DFT results

| formula | symmetry | system | functional | magnetic moment [μB/atom] |
|---|---|---|---|---|
| LaBiFe2O6 | R3 | spins ferromagnetic | rVV10+U | 1.00 |